## orthorhombic Na₃BaEu₂BiSb₂ [Amm2, #38]
HSE06 hybrid DFT results
calculated minimum vertical gap between the valence and conduction bands: 1.23 eV

## tetragonal K₂MnCl₂F₄ [I4/mmm, #139]
r2SCAN+U results
calculated minimum vertical gap between the valence and conduction bands: 2.20 eV